Simulation summary

Formula & Space group & System & Functional & Result \\
\hline
K2TiBr4I2 & C2/m, monoclinic & substitutional scandium on the titanium site (Sc_Ti), site fraction 1/4 & HSE06 & calculated widest DOS gap near the Fermi level EF 2.422 eV; calculated E_LUMO − E_HOMO 0.000 eV \\
Sc2Ti2N3 & P-1 & S substituting for N (next to 3 Sc and 3 Ti), 1 in 15 & HSE06 & mean density of states in a window of roughly ±0.4 eV centred on EF 0.284 states/eV per atom \\